a-InGaZnO4 cooled at a rate of 270 × 10¹² K/s, Zn atom (bonded to 4 O; 3.87 Å from the defect) at an O vacancy holding one H (charge +1; as H on metal; the missing O was bonded to 2 In and 2 Ga; nearest metals Ga at 1.9 Å, In at 2.2 Å, Ga at 2.6 Å, In at 2.8 Å and In at 3.5 Å) by r²SCAN (remark: such values missed their lab check; a learned potential made the glass) -> quadrupole coupling C_Q of ⁶⁷Zn 16.8 MHz, field-gradient asymmetry η 0.72